FeRu2(CO)6Cl6·8H2O (space group P-1) / r2SCAN+U+rVV10 / Vzz(Fe): 19.0 ×10²¹ V/m² / EFG asymmetry (Fe): 0.64 / Vzz(Ru): -3.26 ×10²¹ V/m² / EFG asymmetry (Ru): 0.82 / abs(CQ) for Ru: 36.3 MHz / frequency of the uppermost Ru NQR line: 9.89 MHz
intermetallic Zr2Ir2Ga (space group Immm), 193Ir Mössbauer parameters / DFT-r2SCAN / Ir isomer shift δ (vs. Ir metal): 1.28 mm/s
intermetallic Sc2Rh3In2 (space group R-3m) / DFT-r2SCAN / abs(CQ) for In: 207 MHz / frequency of the uppermost In NQR line: 34.4 MHz
thallium platinum sulfide Tl2Pt5S6 (space group P21/c) / r2SCAN shifted to the HSE06 gap / index of refraction at 589 nm almost perpendicular to the ab-plane: 4.03 / index of refraction for b-polarized light (589 nm): 4.35 / refractive index at 589 nm for light polarized at 5° to a: 4.64
calcium rhodium zinc boride Ca2Rh5ZnB2 (space group P4/mbm) / DFT-r2SCAN / average Bader volume per Ca atom: 11.1 Å^3 / average Bader volume per Rh atom: 17.6 Å^3 / average Bader volume per Zn atom: 12.8 Å^3 / average Bader volume per B atom: 7.6 Å^3
Sr2Pt2Ga3Sn (space group Cm) / DFT-r2SCAN / elastic constant C11: 80.1 GPa / elastic constant C12: 39.9 GPa / elastic constant C13: 31.2 GPa / elastic constant C22: 141 GPa / elastic constant C23: 70.0 GPa / elastic constant C33: 102 GPa
MnMgGe2O6 (space group P21/c) / DFT-HSE06 / largest magnitude of the magnetisation integrated over one Mn-centred atomic sphere: 4.19 μB
intermetallic ScNi5 (space group P6/mmm) / DFT-r2SCAN / net magnetic moment μ: 0.32 Bohr magnetons per atom
Ca3Pt9B2As (space group P-3m1) / DFT-r2SCAN / real part of the relative permittivity at 633 nm: -3.3 / optical dielectric constant (imaginary part, 633 nm): 23
intermetallic Mg5Pd6Bi (space group Cmmm) / DFT-r2SCAN / 4d orbital population per Pd atom (occupied states): 9.6 / occupied Pd 4d band center relative to the Fermi level: -3.13 eV / 6s orbital population per Bi atom (occupied states): 1.8 / occupied Bi 6s band center relative to the Fermi level: -11.46 eV / 6p orbital population per Bi atom (occupied states): 3.7 / occupied Bi 6p band center relative to the Fermi level: -3.95 eV
Y2NiAuAl4 (space group Amm2) / DFT-r2SCAN (remark: metallic, and in good metals electrons carry most of the heat) / ratio of bulk to shear moduli (K/G): 1.60 / longitudinal elastic wave velocity (vl): 5.43 km s⁻¹ / shear wave velocity: 3.17 km s⁻¹ / vm: 3.52 km s⁻¹ / ΘD: 395 K / κph,min: 0.93 W/m·K
strontium gallium fluoride SrGaF6 (space group R-3m) / DFT-r2SCAN / unscreened free-carrier plasma energy ħω_p: 1.14 eV / lowest principal unscreened plasma frequency: 0.32 eV / energy of the lowest plasmon mode: 1.93 eV / width of the transparent region above the plasmon frequency: 7.66 eV / fraction of incident sunlight absorbed by an opaque specimen: 81 % / daylight transmittance of a 10 nm film: 99 %